Calculations on As on S's site in Ag2HgGeSe2S2 (C2) with the study of a defect (r2SCAN+rVV10, along one configuration coordinate) yield a full width at half-maximum (FWHM) of the defect-related PL band at room temperature of 0.27 eV and a Huang-Rhys factor of the defect of 17.1. With the study of a defect (r2SCAN, along one configuration coordinate), we obtain for an Al atom occupying a Ti lattice site in Ti3Sr4O10 (I4/mmm, #139) a full width at half-maximum (FWHM) of the defect-related PL band at room temperature of 0.69 eV and a Huang-Rhys factor of the defect of 19.8. Calculations on a Ga atom occupying a Mg lattice site in NiMg6O8 (Fm-3m, #225) with the study of a defect (r2SCAN, along one configuration coordinate) yield a full width at half-maximum (FWHM) of the defect-related PL band at room temperature of 0.60 eV and a Huang-Rhys factor of the defect of 13.1. Calculations on Ga on Si's site in SiO2 (Pm-3m) with the study of a defect (r2SCAN, along one configuration coordinate) yield a full width at half-maximum (FWHM) of the defect-related PL band at room temperature of 0.92 eV and a Huang-Rhys factor of the defect of 19.8.